Compound; Space group; Functional; Result
Li2AlCoO4; P2/m; N12; cell volume per atom 7.8 Å3/atom
Zn3Ca3S5Se; P3m1; r2SCAN meta-GGA; electron band mass 0.24 m_0